scalar-relativistic r2SCAN run on isolated system of one neutral silicon atom and one neutral germanium atom, lowest state found, φ defined by V(r) = (Z_1Z_2e²/4πε_0r)φ(r) (remark: not checked against measurements) finished: ratio of the interatomic potential to the unscreened nuclear Coulomb repulsion at 0.5 Å = 0.0689, ratio of the interatomic potential to the unscreened nuclear Coulomb repulsion at 0.6 Å = 0.0474, ratio of the interatomic potential to the unscreened nuclear Coulomb repulsion at 0.7 Å = 0.0314, ratio of the interatomic potential to the unscreened nuclear Coulomb repulsion at 0.8 Å = 0.0211, ratio of the interatomic potential to the unscreened nuclear Coulomb repulsion at 0.9 Å = 0.0146, ratio of the interatomic potential to the unscreened nuclear Coulomb repulsion at 1 Å = 0.0103
scalar-relativistic r2SCAN run on isolated system of one neutral niobium atom and one neutral bismuth atom, lowest state found, φ defined by V(r) = (Z_1Z_2e²/4πε_0r)φ(r) (remark: not checked against measurements; lacks spin-orbit coupling, which matters here) finished: ratio of the interatomic potential to the unscreened nuclear Coulomb repulsion at 1.8 Å = 0.000402, ratio of the interatomic potential to the unscreened nuclear Coulomb repulsion at 2 Å = 0.000136, ratio of the interatomic potential to the unscreened nuclear Coulomb repulsion at 2.2 Å = -1.81e-05, ratio of the interatomic potential to the unscreened nuclear Coulomb repulsion at 2.4 Å = -8.8e-05
scalar-relativistic r2SCAN run on an isolated pair of neutral Mg and Ca atoms, lowest electronic state found, the interaction energy over the bare nuclei's repulsion (remark: not checked against measurements) finished: ratio of the interatomic potential to the unscreened nuclear Coulomb repulsion at 0.9 Å = 0.0269, ratio of the interatomic potential to the unscreened nuclear Coulomb repulsion at 1 Å = 0.0213, ratio of the interatomic potential to the unscreened nuclear Coulomb repulsion at 1.1 Å = 0.0164, ratio of the interatomic potential to the unscreened nuclear Coulomb repulsion at 1.2 Å = 0.0124, ratio of the interatomic potential to the unscreened nuclear Coulomb repulsion at 1.3 Å = 0.00928, ratio of the interatomic potential to the unscreened nuclear Coulomb repulsion at 1.4 Å = 0.00706
scalar-relativistic r2SCAN run on isolated system of one neutral oxygen atom and one neutral cesium atom, lowest state found, φ defined by V(r) = (Z_1Z_2e²/4πε_0r)φ(r) (remark: not checked against measurements) finished: ratio of the interatomic potential to the unscreened nuclear Coulomb repulsion at 1.8 Å = -0.000587, ratio of the interatomic potential to the unscreened nuclear Coulomb repulsion at 2 Å = -0.000963
scalar-relativistic r2SCAN run on isolated system of one neutral gallium atom and one neutral silver atom, lowest state found, φ defined by V(r) = (Z_1Z_2e²/4πε_0r)φ(r) (remark: not checked against measurements) finished: ratio of the interatomic potential to the unscreened nuclear Coulomb repulsion at 1.3 Å = 0.00246, ratio of the interatomic potential to the unscreened nuclear Coulomb repulsion at 1.4 Å = 0.00165, ratio of the interatomic potential to the unscreened nuclear Coulomb repulsion at 1.5 Å = 0.00107, ratio of the interatomic potential to the unscreened nuclear Coulomb repulsion at 1.6 Å = 0.000664, ratio of the interatomic potential to the unscreened nuclear Coulomb repulsion at 1.8 Å = 0.000180, ratio of the interatomic potential to the unscreened nuclear Coulomb repulsion at 2 Å = -5.88e-05
scalar-relativistic r2SCAN run on isolated system of one neutral helium atom and one neutral beryllium atom, lowest state found, φ defined by V(r) = (Z_1Z_2e²/4πε_0r)φ(r) (remark: not checked against measurements) finished: ratio of the interatomic potential to the unscreened nuclear Coulomb repulsion at 0.25 Å = 0.393, ratio of the interatomic potential to the unscreened nuclear Coulomb repulsion at 0.3 Å = 0.343, ratio of the interatomic potential to the unscreened nuclear Coulomb repulsion at 0.35 Å = 0.296, ratio of the interatomic potential to the unscreened nuclear Coulomb repulsion at 0.4 Å = 0.254, ratio of the interatomic potential to the unscreened nuclear Coulomb repulsion at 0.45 Å = 0.217, ratio of the interatomic potential to the unscreened nuclear Coulomb repulsion at 0.5 Å = 0.183
scalar-relativistic r2SCAN run on isolated system of one neutral titanium atom and one neutral rhodium atom, lowest state found, φ defined by V(r) = (Z_1Z_2e²/4πε_0r)φ(r) (remark: not checked against measurements) finished: ratio of the interatomic potential to the unscreened nuclear Coulomb repulsion at 0.25 Å = 0.178, ratio of the interatomic potential to the unscreened nuclear Coulomb repulsion at 0.3 Å = 0.142, ratio of the interatomic potential to the unscreened nuclear Coulomb repulsion at 0.35 Å = 0.111, ratio of the interatomic potential to the unscreened nuclear Coulomb repulsion at 0.4 Å = 0.0883, ratio of the interatomic potential to the unscreened nuclear Coulomb repulsion at 0.45 Å = 0.0715, ratio of the interatomic potential to the unscreened nuclear Coulomb repulsion at 0.5 Å = 0.0585
scalar-relativistic r2SCAN run on isolated system of one neutral vanadium atom and one neutral rubidium atom, lowest state found, φ defined by V(r) = (Z_1Z_2e²/4πε_0r)φ(r) (remark: not checked against measurements) finished: ratio of the interatomic potential to the unscreened nuclear Coulomb repulsion at 0.25 Å = 0.183, ratio of the interatomic potential to the unscreened nuclear Coulomb repulsion at 0.3 Å = 0.145, ratio of the interatomic potential to the unscreened nuclear Coulomb repulsion at 0.35 Å = 0.116, ratio of the interatomic potential to the unscreened nuclear Coulomb repulsion at 0.4 Å = 0.0908, ratio of the interatomic potential to the unscreened nuclear Coulomb repulsion at 0.45 Å = 0.0722, ratio of the interatomic potential to the unscreened nuclear Coulomb repulsion at 0.5 Å = 0.0587
scalar-relativistic r2SCAN run on an isolated pair of neutral Ge and Tl atoms, lowest electronic state found, the interaction energy over the bare nuclei's repulsion (remark: not checked against measurements) finished: ratio of the interatomic potential to the unscreened nuclear Coulomb repulsion at 0.35 Å = 0.0839, ratio of the interatomic potential to the unscreened nuclear Coulomb repulsion at 0.4 Å = 0.0661, ratio of the interatomic potential to the unscreened nuclear Coulomb repulsion at 0.45 Å = 0.0526, ratio of the interatomic potential to the unscreened nuclear Coulomb repulsion at 0.5 Å = 0.0417, ratio of the interatomic potential to the unscreened nuclear Coulomb repulsion at 0.6 Å = 0.0264, ratio of the interatomic potential to the unscreened nuclear Coulomb repulsion at 0.7 Å = 0.0175
scalar-relativistic r2SCAN run on an isolated pair of neutral O and Mg atoms, lowest electronic state found, the interaction energy over the bare nuclei's repulsion (remark: not checked against measurements) finished: ratio of the interatomic potential to the unscreened nuclear Coulomb repulsion at 0.3 Å = 0.222, ratio of the interatomic potential to the unscreened nuclear Coulomb repulsion at 0.35 Å = 0.178, ratio of the interatomic potential to the unscreened nuclear Coulomb repulsion at 0.4 Å = 0.143, ratio of the interatomic potential to the unscreened nuclear Coulomb repulsion at 0.45 Å = 0.115, ratio of the interatomic potential to the unscreened nuclear Coulomb repulsion at 0.5 Å = 0.0936, ratio of the interatomic potential to the unscreened nuclear Coulomb repulsion at 0.6 Å = 0.0632
scalar-relativistic r2SCAN run on isolated system of one neutral sodium atom and one neutral tungsten atom, lowest state found, φ defined by V(r) = (Z_1Z_2e²/4πε_0r)φ(r) (remark: not checked against measurements; lacks spin-orbit coupling, which matters here) finished: ratio of the interatomic potential to the unscreened nuclear Coulomb repulsion at 1.5 Å = 0.00169, ratio of the interatomic potential to the unscreened nuclear Coulomb repulsion at 1.6 Å = 0.00125, ratio of the interatomic potential to the unscreened nuclear Coulomb repulsion at 1.8 Å = 0.000663, ratio of the interatomic potential to the unscreened nuclear Coulomb repulsion at 2 Å = 0.000315, ratio of the interatomic potential to the unscreened nuclear Coulomb repulsion at 2.2 Å = 9.19e-05, ratio of the interatomic potential to the unscreened nuclear Coulomb repulsion at 2.4 Å = -5.28e-05
scalar-relativistic r2SCAN run on isolated system of one neutral cadmium atom and one neutral tellurium atom, lowest state found, φ defined by V(r) = (Z_1Z_2e²/4πε_0r)φ(r) (remark: not checked against measurements) finished: ratio of the interatomic potential to the unscreened nuclear Coulomb repulsion at 2.4 Å = -4.43e-05, ratio of the interatomic potential to the unscreened nuclear Coulomb repulsion at 2.6 Å = -5.35e-05
scalar-relativistic r2SCAN run on isolated system of one neutral yttrium atom and one neutral cesium atom, lowest state found, φ defined by V(r) = (Z_1Z_2e²/4πε_0r)φ(r) (remark: not checked against measurements) finished: ratio of the interatomic potential to the unscreened nuclear Coulomb repulsion at 0.8 Å = 0.0164, ratio of the interatomic potential to the unscreened nuclear Coulomb repulsion at 0.9 Å = 0.0119, ratio of the interatomic potential to the unscreened nuclear Coulomb repulsion at 1 Å = 0.00896, ratio of the interatomic potential to the unscreened nuclear Coulomb repulsion at 1.1 Å = 0.00683, ratio of the interatomic potential to the unscreened nuclear Coulomb repulsion at 1.2 Å = 0.00522, ratio of the interatomic potential to the unscreened nuclear Coulomb repulsion at 1.3 Å = 0.00401
scalar-relativistic r2SCAN run on isolated system of one neutral vanadium atom and one neutral selenium atom, lowest state found, φ defined by V(r) = (Z_1Z_2e²/4πε_0r)φ(r) (remark: not checked against measurements; r2SCAN's free V atom has a configuration that isn't the lowest in CCSD(T)) finished: ratio of the interatomic potential to the unscreened nuclear Coulomb repulsion at 1.5 Å = 0.00119, ratio of the interatomic potential to the unscreened nuclear Coulomb repulsion at 1.6 Å = 0.000547, ratio of the interatomic potential to the unscreened nuclear Coulomb repulsion at 1.8 Å = -0.000260, ratio of the interatomic potential to the unscreened nuclear Coulomb repulsion at 2 Å = -0.000649
scalar-relativistic r2SCAN run on an isolated pair of neutral Mg and Si atoms, lowest electronic state found, the interaction energy over the bare nuclei's repulsion (remark: not checked against measurements) finished: ratio of the interatomic potential to the unscreened nuclear Coulomb repulsion at 1.4 Å = 0.00725, ratio of the interatomic potential to the unscreened nuclear Coulomb repulsion at 1.5 Å = 0.00564, ratio of the interatomic potential to the unscreened nuclear Coulomb repulsion at 1.6 Å = 0.00410, ratio of the interatomic potential to the unscreened nuclear Coulomb repulsion at 1.8 Å = 0.00167, ratio of the interatomic potential to the unscreened nuclear Coulomb repulsion at 2 Å = 8.77e-05, ratio of the interatomic potential to the unscreened nuclear Coulomb repulsion at 2.2 Å = -0.000821
scalar-relativistic r2SCAN run on isolated system of one neutral helium atom and one neutral rhenium atom, lowest state found, φ defined by V(r) = (Z_1Z_2e²/4πε_0r)φ(r) (remark: not checked against measurements; lacks spin-orbit coupling, which matters here) finished: ratio of the interatomic potential to the unscreened nuclear Coulomb repulsion at 0.6 Å = 0.0397, ratio of the interatomic potential to the unscreened nuclear Coulomb repulsion at 0.7 Å = 0.0273, ratio of the interatomic potential to the unscreened nuclear Coulomb repulsion at 0.8 Å = 0.0191, ratio of the interatomic potential to the unscreened nuclear Coulomb repulsion at 0.9 Å = 0.0134, ratio of the interatomic potential to the unscreened nuclear Coulomb repulsion at 1 Å = 0.00943, ratio of the interatomic potential to the unscreened nuclear Coulomb repulsion at 1.1 Å = 0.00661
scalar-relativistic r2SCAN run on isolated system of one neutral antimony atom and one neutral xenon atom, lowest state found, φ defined by V(r) = (Z_1Z_2e²/4πε_0r)φ(r) (remark: not checked against measurements) finished: ratio of the interatomic potential to the unscreened nuclear Coulomb repulsion at 2.4 Å = 0.000167, ratio of the interatomic potential to the unscreened nuclear Coulomb repulsion at 2.6 Å = 0.000119, ratio of the interatomic potential to the unscreened nuclear Coulomb repulsion at 2.8 Å = 9.14e-05, ratio of the interatomic potential to the unscreened nuclear Coulomb repulsion at 3 Å = 5.47e-05, ratio of the interatomic potential to the unscreened nuclear Coulomb repulsion at 3.25 Å = 2.77e-05, ratio of the interatomic potential to the unscreened nuclear Coulomb repulsion at 3.5 Å = 1.31e-05
scalar-relativistic r2SCAN run on isolated system of one neutral palladium atom and one neutral tungsten atom, lowest state found, φ defined by V(r) = (Z_1Z_2e²/4πε_0r)φ(r) (remark: not checked against measurements; lacks spin-orbit coupling, which matters here) finished: ratio of the interatomic potential to the unscreened nuclear Coulomb repulsion at 1.1 Å = 0.00323, ratio of the interatomic potential to the unscreened nuclear Coulomb repulsion at 1.2 Å = 0.00216, ratio of the interatomic potential to the unscreened nuclear Coulomb repulsion at 1.3 Å = 0.00143, ratio of the interatomic potential to the unscreened nuclear Coulomb repulsion at 1.4 Å = 0.000927, ratio of the interatomic potential to the unscreened nuclear Coulomb repulsion at 1.5 Å = 0.000585, ratio of the interatomic potential to the unscreened nuclear Coulomb repulsion at 1.6 Å = 0.000352
scalar-relativistic r2SCAN run on an isolated pair of neutral Li and Cr atoms, lowest electronic state found, the interaction energy over the bare nuclei's repulsion (remark: not checked against measurements) finished: ratio of the interatomic potential to the unscreened nuclear Coulomb repulsion at 0.07 Å = 0.615, ratio of the interatomic potential to the unscreened nuclear Coulomb repulsion at 0.1 Å = 0.519, ratio of the interatomic potential to the unscreened nuclear Coulomb repulsion at 0.125 Å = 0.457, ratio of the interatomic potential to the unscreened nuclear Coulomb repulsion at 0.15 Å = 0.407, ratio of the interatomic potential to the unscreened nuclear Coulomb repulsion at 0.2 Å = 0.324, ratio of the interatomic potential to the unscreened nuclear Coulomb repulsion at 0.25 Å = 0.257
scalar-relativistic r2SCAN run on isolated system of one neutral magnesium atom and one neutral technetium atom, lowest state found, φ defined by V(r) = (Z_1Z_2e²/4πε_0r)φ(r) (remark: not checked against measurements) finished: ratio of the interatomic potential to the unscreened nuclear Coulomb repulsion at 0.5 Å = 0.0684, ratio of the interatomic potential to the unscreened nuclear Coulomb repulsion at 0.6 Å = 0.0456, ratio of the interatomic potential to the unscreened nuclear Coulomb repulsion at 0.7 Å = 0.0321, ratio of the interatomic potential to the unscreened nuclear Coulomb repulsion at 0.8 Å = 0.0235
scalar-relativistic r2SCAN run on an isolated pair of neutral Rb and Zr atoms, lowest electronic state found, the interaction energy over the bare nuclei's repulsion (remark: not checked against measurements) finished: ratio of the interatomic potential to the unscreened nuclear Coulomb repulsion at 0.7 Å = 0.0241, ratio of the interatomic potential to the unscreened nuclear Coulomb repulsion at 0.8 Å = 0.0174, ratio of the interatomic potential to the unscreened nuclear Coulomb repulsion at 0.9 Å = 0.0128, ratio of the interatomic potential to the unscreened nuclear Coulomb repulsion at 1 Å = 0.00951
scalar-relativistic r2SCAN run on isolated system of one neutral boron atom and one neutral tellurium atom, lowest state found, φ defined by V(r) = (Z_1Z_2e²/4πε_0r)φ(r) (remark: not checked against measurements) finished: ratio of the interatomic potential to the unscreened nuclear Coulomb repulsion at 1 Å = 0.0141, ratio of the interatomic potential to the unscreened nuclear Coulomb repulsion at 1.1 Å = 0.00994, ratio of the interatomic potential to the unscreened nuclear Coulomb repulsion at 1.2 Å = 0.00663, ratio of the interatomic potential to the unscreened nuclear Coulomb repulsion at 1.3 Å = 0.00400, ratio of the interatomic potential to the unscreened nuclear Coulomb repulsion at 1.4 Å = 0.00198, ratio of the interatomic potential to the unscreened nuclear Coulomb repulsion at 1.5 Å = 0.000466
scalar-relativistic r2SCAN run on isolated system of one neutral manganese atom and one neutral cobalt atom, lowest state found, φ defined by V(r) = (Z_1Z_2e²/4πε_0r)φ(r) (remark: not checked against measurements) finished: ratio of the interatomic potential to the unscreened nuclear Coulomb repulsion at 0.25 Å = 0.189, ratio of the interatomic potential to the unscreened nuclear Coulomb repulsion at 0.3 Å = 0.146, ratio of the interatomic potential to the unscreened nuclear Coulomb repulsion at 0.35 Å = 0.116, ratio of the interatomic potential to the unscreened nuclear Coulomb repulsion at 0.4 Å = 0.0939, ratio of the interatomic potential to the unscreened nuclear Coulomb repulsion at 0.45 Å = 0.0740, ratio of the interatomic potential to the unscreened nuclear Coulomb repulsion at 0.5 Å = 0.0572
scalar-relativistic r2SCAN run on isolated system of one neutral titanium atom and one neutral molybdenum atom, lowest state found, φ defined by V(r) = (Z_1Z_2e²/4πε_0r)φ(r) (remark: not checked against measurements) finished: ratio of the interatomic potential to the unscreened nuclear Coulomb repulsion at 0.6 Å = 0.0404, ratio of the interatomic potential to the unscreened nuclear Coulomb repulsion at 0.7 Å = 0.0276, ratio of the interatomic potential to the unscreened nuclear Coulomb repulsion at 0.8 Å = 0.0180